Formula & Case & Functional & Result \\
\hline
aqueous HP2O7³⁻ & singlet, protonated at phosphoryl O; ligand, in any protonation state: pyrophosphate & ωB97M-V/SMD//B3LYP-D4 with no outer waters & intrinsic atomic orbital charge on the most negative donor atom -1.21 e; intrinsic atomic orbital charge on the most positive H 0.421 e \\
aqueous CN⁻ & singlet; ligand, in any protonation state: cyanide & ωB97M-V/SMD//B3LYP-D4 with no outer waters & intrinsic atomic orbital charge on the most negative donor atom -0.61 e \\
C3H10N2 in water & singlet; ligand, in any protonation state: 1,3-diaminopropane & ωB97M-V/SMD//B3LYP-D4 with no outer waters & intrinsic atomic orbital charge on the most negative donor atom -0.72 e; intrinsic atomic orbital charge on the most positive H 0.289 e \\
NH3 in water & singlet & ωB97M-V/SMD//B3LYP-D4 with no outer waters & intrinsic atomic orbital charge on the most negative donor atom -0.91 e; intrinsic atomic orbital charge on the most positive H 0.304 e \\
C5H5N in water & singlet; ligand, in any protonation state: pyridine & ωB97M-V/SMD//B3LYP-D4 with no outer waters & intrinsic atomic orbital charge on the most negative donor atom -0.41 e \\
C2H5O2⁻ dissolved in water & singlet, protonated at alcohol O; ligand, in any protonation state: ethylene glycol & ωB97M-V/SMD//B3LYP-D4 with no outer waters & intrinsic atomic orbital charge on the most negative donor atom -1.03 e; intrinsic atomic orbital charge on the most positive H 0.371 e \\
H2CO3 in water & singlet, protonated at O ×2; ligand, in any protonation state: carbonate & ωB97M-V/SMD//B3LYP-D4 with no outer waters & intrinsic atomic orbital charge on the most negative donor atom -0.65 e; intrinsic atomic orbital charge on the most positive H 0.447 e \\
C7H5O3⁻ dissolved in water & singlet, protonated at phenolic O; ligand, in any protonation state: salicylate & ωB97M-V/SMD//B3LYP-D4 with no outer waters & intrinsic atomic orbital charge on the most negative donor atom -0.74 e; intrinsic atomic orbital charge on the most positive H 0.383 e \\
C3H7NO2 in water & singlet, protonated at amine N; ligand, in any protonation state: L-alaninate & ωB97M-V/SMD//B3LYP-D4 with no outer waters & intrinsic atomic orbital charge on the most negative donor atom -0.76 e; intrinsic atomic orbital charge on the most positive H 0.387 e \\
C3H2O4(2−) (solvent: water) & singlet; ligand, in any protonation state: malonate & ωB97M-V/SMD//B3LYP-D4 with no outer waters & intrinsic atomic orbital charge on the most negative donor atom -0.79 e \\
SO3(2−) (solvent: water) & singlet; ligand, in any protonation state: sulfite & ωB97M-V/SMD//B3LYP-D4 with no outer waters & intrinsic atomic orbital charge on the most negative donor atom -1.2 e \\
aqueous C6H5O7³⁻ & singlet, protonated at alcohol O; ligand, in any protonation state: citrate & ωB97M-V/SMD//B3LYP-D4 with no outer waters & intrinsic atomic orbital charge on the most negative donor atom -0.79 e; intrinsic atomic orbital charge on the most positive H 0.385 e \\